Calculated properties

When HNMe2 adsorbed on bare monoclinic ZrO2(-111) (coverage 0.75 per nm², intact) is calculated with r²SCAN+rVV10, the adsorbate binding energy Eb (more negative = stronger binding) is -1.57 eV. When Ca (space group Im-3m) is calculated with r²SCAN + Boltzmann transport (remark: the lattice has imaginary phonons at 295 K in one or more functionals), the resistivity due to electron-phonon scattering at 673 K is 19.0 μΩ·cm. When an O atom (bonded to 2 In and 1 Ga; to 3 In without the defect; 3.06 Å from the defect) at an O vacancy holding one H (charge -1; as H on metal; the missing O was bonded to 2 In, 1 Ga and 1 Zn; nearest metals Ga at 1.8 Å, Zn at 1.9 Å, In at 2.3 Å, In at 3.5 Å and In at 3.6 Å) in amorphous phase of InGaZnO₄ (270 K/ps quench) is calculated with r2SCAN (remark: not checked against measurements; a learned potential made the glass; metals trap two of the electrons, and in HSE06 such forms are almost never as stable as charge +1; includes a lasting rearrangement of the glass; without the cell's charged background, about 0.2 eV higher per unit of positive charge; with the core hole its sign may differ), the initial-state ΔBE(O 1s) vs. the O mean in the defect-free film is -0.57 eV and the ΔEB(O 1s, initial state) with respect to the same site in the defect-free cell is -0.17 eV. We ran RPBE + transition-state theory with a kT/h prefactor on an S vacancy near the interface of amorphous SiO₂ on monolayer MoS₂ (1.5 Å into the monolayer MoS2 from interface 1, total charge 0, reaction: the S vacancy + H2 → 2 H on its cations) (remark: one path at one site in one model; not checked against measurements) and found that its order of magnitude, log10(k/s⁻¹), of the forward rate with zero-point vibrational energy correction at 125 °C is 0.3, its order of magnitude, log10(k/s⁻¹), of the forward rate with zero-point vibrational energy correction at 400 °C is 5.7, its log10(k_reverse [s⁻¹]) at 125 °C, incl. ZPE is 2.9 and its log10(k_reverse [s⁻¹]) at 400 °C, incl. ZPE is 7.2. When tetrakis(dimethylamido)molybdenum adsorbed on OH- and NH-terminated β-Si₃N₄(0001) (6.0 OH/nm², 6.0 NH/nm²) (1.50 nm² surface unit cell) is calculated with transition-state theory on ωB97M-V//r²SCAN+rVV10 (remark: not checked against measurements; the slab has a lower form), the Arrhenius parameter Ea of molecular desorption at 250 °C is 0.79 eV, the lg(k_des/s⁻¹), molecular desorption, T = 150 °C is 8.3, the lg(k_des/s⁻¹), molecular desorption, T = 250 °C is 10.2, the lg(k_des/s⁻¹), molecular desorption, T = 350 °C is 11.4 and the lg(k_des/s⁻¹), molecular desorption, T = 450 °C is 12.2. When the fcc Rh(111) / Pd3Si-terminated Fe2P-type Pd2Si(0001) junction (stacking from bottom to top, 16:3 coincidence cell, strain ≤ 2.1%, close-packed rows rotated by 21° from one crystal to the next) is calculated with LAK + Landauer transport (remark: the same calculation in r2SCAN missed its lab check on sharp joins of pure metals; an idealized interface; may not be converged; a lower structure may exist), the Sharvin-corrected specific resistance is 2.47 fΩ m², the mean electron reflection probability for incidence from the lower Rh is 87.8 %, the R̄ (incident from the upper Pd₂Si) is 44.4 % and the Landauer conductance per unit cross-sectional area is 0.2675 ×10¹⁵ S/m². We ran r²SCAN+rVV10 on ZnEt2 adsorbed on bare β-Ga2O3(010) (molecular adsorbate, areal density 0.73 nm⁻²) (remark: not checked against measurements; the surface is metastable, as it has a lower form; at best metastable, as a reacted form is lower in r2SCAN+rVV10) and found that its adsorbate binding energy Eb (more negative = stronger binding) is -2.46 eV. When the decomposition of surface-bound CHNH to surface-bound CH and NH on silicon-terminated C54-TiSi₂(111) is calculated with harmonic transition-state theory on RPBE//rev-vdW-DF2 (remark: the surface itself rearranges), the log₁₀ of the forward rate constant kf (s⁻¹) at 200 °C is 1.9, the log₁₀ of the forward rate constant kf (s⁻¹) at 300 °C is 3.9, the log₁₀ of the forward rate constant kf (s⁻¹) at 400 °C is 5.3 and the log10(k_rev/s⁻¹) at 300 °C, per site at unit coverages is 1.1. We ran PBEsol on r²SCAN geometries on Ti vacancy (V(Ti)) diffusion in RuTi (space group Pm3̄m) (matrix self-diffusion) (remark: not checked against measurements; activation energies built on it missed their lab check) and found that its migration barrier in all three dimensions is 2.65 eV. We ran RPBE//rev-vdW-DF2 on Al(CH₃)₃Cl(a) + Rh(PF₃)₂(a) → Rh(CH₃)(PF₃)₂(a) + Al(CH₃)₂Cl(a) on a Rh(211) surface (remark: a pose with a barely broken bond is lower; only an estimate, as no saddle converged) and found that its ΔE‡ from the separately adsorbed reactants is 1.56 eV. We ran r²SCAN ΔSCF on a Ti atom (bonded to 3 O at 1.99 to 2.10 Å and 3 N at 2.10 to 2.21 Å; 4.0 Å from the defect's centre; 0.4 Å outside the electrode's outer plane) at Al on N's site (in the electrode's outer plane) in a stack of monoclinic HfO₂(010) sandwiched between TiN(001) electrodes with an excess of 7.5 O atoms/nm² (remark: atoms' shifts narrowly missed their lab check; one small model of the interface; includes a wider rearrangement of the stack; atoms move off their sites) and found that its Ti 2p3/2 CEBE (zero at EF, scale calibrated to one measured line) is 456.29 eV and its Ti 2p core-level shift relative to the mean binding energy inside the defect-free electrode is 1.14 eV. When the Al(N(CH₃)₂)2(CH3COCHCOCH3) surface species on the Al/Sc-terminated (111) facet of Al₃Sc (acac: acetylacetonate) is calculated with r²SCAN+rVV10//rev-vdW-DF2 (remark: the same calculation in rev-vdW-DF2 missed its lab check on binding energies), the G_ads (harmonic), 10 Pa, 200 °C is -0.58 eV, the G_ads (harmonic), 10 Pa, 300 °C is -0.24 eV and the G_ads (harmonic), 10 Pa, 400 °C is 0.10 eV.